First-principles data

We ran PBEsol on r2SCAN geometries on an Nb atom inserted into amorphous TiB2 (relaxed from the largest voids, site-averaged) (remark: the same calculation in r2SCAN missed its lab check; a learned potential made the glass; the glass settled further at some sites; single hops understate the barrier to diffusion) and found that its barrier of the easiest single hop is 2.85 eV. When an extra P atom in amorphous Ti47N33O20 (relaxed from the largest voids, mean over sites) is calculated with PBEsol on r2SCAN geometries (remark: the same calculation in r2SCAN missed its lab check; a learned potential made the glass; the glass settled further at some sites; some hops don't start from their lowest state; single hops understate the barrier to diffusion), the barrier of the easiest single hop is 1.40 eV and the solution energy at the easiest hop's saddle (against bulk P) is 1.16 eV. We ran RPBE on r2SCAN geometries on an Sb atom inserted into amorphous Pd80Si20 (relaxed from the largest voids, site-averaged) (remark: the same calculation in r2SCAN missed its lab check; a learned potential made the glass; single hops understate the barrier to diffusion) and found that its barrier of the easiest single hop is 0.79 eV. We ran PBEsol on r2SCAN geometries on an extra Pd atom in amorphous WSi2 (relaxed from the largest voids, mean over sites) (remark: the same calculation in r2SCAN missed its lab check; a learned potential made the glass; other atoms move most in some hops; single hops understate the barrier to diffusion) and found that its barrier of the easiest single hop is 1.02 eV and its solution energy at the easiest hop's saddle (against bulk Pd) is -0.23 eV. We ran RPBE on r2SCAN geometries on an Re atom inserted into amorphous TaC (relaxed from the largest voids, site-averaged) (remark: the same calculation in r2SCAN missed its lab check; a learned potential made the glass; the glass settled further at some sites; other atoms move most in some hops; single hops understate the barrier to diffusion) and found that its barrier of the easiest single hop is 1.41 eV. We ran RPBE on r2SCAN geometries on an Ag atom inserted into amorphous Ta39Al14N47 (relaxed from the largest voids, site-averaged) (remark: the same calculation in r2SCAN missed its lab check; a learned potential made the glass; other atoms move most in some hops; single hops understate the barrier to diffusion) and found that its barrier of the easiest single hop is 1.20 eV and its solution energy at the easiest hop's saddle (against bulk Ag) is 3.62 eV. We ran r²SCAN on an extra Ge atom in amorphous Ta75Si25 (relaxed from the largest voids, mean over sites) (remark: this method missed its lab check; a learned potential made the glass; single hops understate the barrier to diffusion) and found that its barrier of the easiest single hop is 0.81 eV and its solution energy at the easiest hop's saddle (against bulk Ge) is 1.57 eV. We ran r²SCAN on an extra Ge atom in amorphous Ni50Zr50 (relaxed from the largest voids, mean over sites) (remark: this method missed its lab check; a learned potential made the glass; other atoms move most in some hops; single hops understate the barrier to diffusion) and found that its barrier of the easiest single hop is 0.86 eV.